VNi2Te3 (P21/m), neutral antisite Te on the Ni sublattice (8-fold site), supercell of 24 atoms; rVV10; mean outward shift of the defect site's first shell of neighbours: 0.207 Å; largest shift of a host atom: 0.723 Å
MoRuRhCo (Pm), neutral Ru vacancy (next to 2 Co, 4 Mo, 4 Rh and 2 Ru), supercell of 32 atoms; DFT-r2SCAN; mean outward shift of the defect site's first shell of neighbours: -0.035 Å; largest shift of a host atom: 0.082 Å
Ti4Nb3N7 (C2/m), neutral Nb vacancy (site 2 of 2), supercell of 42 atoms; DFT-r2SCAN; mean outward shift of the defect site's first shell of neighbours: 0.004 Å; largest shift of a host atom: 0.137 Å
MnPt3Ni8 (P2/m), neutral Ni vacancy (site 5 of 5), supercell of 24 atoms; DFT-r2SCAN; mean outward shift of the defect site's first shell of neighbours: -0.010 Å; largest shift of a host atom: 0.105 Å
MnGaAl (P42/mmc), neutral antisite Mn on the Al sublattice, supercell of 24 atoms; DFT-r2SCAN; mean outward shift of the defect site's first shell of neighbours: 0.011 Å; largest shift of a host atom: 0.076 Å
barium indate (Ba2In2O5) (Pmm2), neutral In vacancy (6-fold site), supercell of 36 atoms; DFT-r2SCAN; mean outward shift of the defect site's first shell of neighbours: 0.078 Å; largest shift of a host atom: 0.152 Å
BaMgS2O8 (R-3), neutral S vacancy, 48-atom cell; DFT-r2SCAN; mean outward shift of the defect site's first shell of neighbours: -0.199 Å; largest shift of a host atom: 0.248 Å
Sr2Rh4InAs3 (P-4m2), neutral Rh vacancy (site 2 of 3), supercell of 30 atoms; DFT-r2SCAN; mean outward shift of the defect site's first shell of neighbours: -0.025 Å; largest shift of a host atom: 0.136 Å
Sr5Bi3O (Fmmm), neutral Sr vacancy (site 3 of 3), supercell of 36 atoms; DFT-PBEsol; mean outward shift of the defect site's first shell of neighbours: 0.448 Å; largest shift of a host atom: 0.448 Å
HfPtCuIn (F-43m), neutral Hf vacancy, supercell of 32 atoms; DFT-r2SCAN; mean outward shift of the defect site's first shell of neighbours: -0.563 Å; largest shift of a host atom: 1.196 Å
Y2Rh3GaGe4 (P-4m2), neutral antisite Ga on the Rh sublattice (4-fold site), supercell of 30 atoms; DFT-r2SCAN; mean outward shift of the defect site's first shell of neighbours: 0.059 Å; largest shift of a host atom: 0.144 Å
ordered PtGe0.5Si0.5 (P21/m), neutral Si vacancy, supercell of 32 atoms; DFT-r2SCAN; mean outward shift of the defect site's first shell of neighbours: 0.010 Å; largest shift of a host atom: 0.145 Å
ZrZnGa2 (P4/mmm), neutral Zn vacancy, supercell of 32 atoms; DFT-r2SCAN; mean outward shift of the defect site's first shell of neighbours: -0.038 Å; largest shift of a host atom: 0.065 Å
Ru4Rh3 (P63/m), neutral antisite Rh on the Ru sublattice (next to 5 Rh and 7 Ru), supercell of 28 atoms; DFT-r2SCAN; mean outward shift of the defect site's first shell of neighbours: 0.013 Å; largest shift of a host atom: 0.019 Å
CaMg6Cu6 (P6/mmm), neutral Mg vacancy (12-fold site), supercell of 39 atoms; DFT-r2SCAN; mean outward shift of the defect site's first shell of neighbours: -0.051 Å; largest shift of a host atom: 0.749 Å
Ba2SnBiO6 (Fm-3m), neutral Ba vacancy, supercell of 40 atoms; DFT-r2SCAN; mean outward shift of the defect site's first shell of neighbours: 0.147 Å; largest shift of a host atom: 0.149 Å
RhCuAl2 (Fm-3m), neutral Al vacancy, supercell of 32 atoms; DFT-r2SCAN; mean outward shift of the defect site's first shell of neighbours: -0.038 Å; largest shift of a host atom: 0.067 Å
Sr3GeSe4 (Pmn21), neutral Sr vacancy (site 2 of 2), 32-atom cell; DFT-HSE06; mean outward shift of the defect site's first shell of neighbours: 0.043 Å; largest shift of a host atom: 0.922 Å
Ca2PdH4 (I4/mmm), neutral Ca vacancy, supercell of 35 atoms; DFT-r2SCAN; mean outward shift of the defect site's first shell of neighbours: 0.224 Å; largest shift of a host atom: 0.357 Å
InGa6As3Sb4 (Imm2), neutral Sb vacancy (site 4 of 4), 28-atom cell; DFT-r2SCAN; mean outward shift of the defect site's first shell of neighbours: -0.254 Å; largest shift of a host atom: 0.540 Å
CoCuAl6 (Pmmm), neutral antisite Cu on the Co sublattice, supercell of 32 atoms; DFT-r2SCAN; mean outward shift of the defect site's first shell of neighbours: 0.033 Å; largest shift of a host atom: 0.059 Å
NbSi4C5 (I-4m2), neutral C vacancy (site 3 of 3), supercell of 50 atoms; DFT-r2SCAN; mean outward shift of the defect site's first shell of neighbours: -0.144 Å; largest shift of a host atom: 0.271 Å
HfSn3S6Se2 (Pm), neutral Sn vacancy (next to 6 S), supercell of 24 atoms; r2SCAN+D3(BJ); mean outward shift of the defect site's first shell of neighbours: -0.327 Å; largest shift of a host atom: 2.225 Å
Mo4SSe2Te5 (P3m1), neutral Se vacancy (site 2 of 2), 36-atom cell; r2SCAN+rVV10; mean outward shift of the defect site's first shell of neighbours: 0.086 Å; largest shift of a host atom: 0.171 Å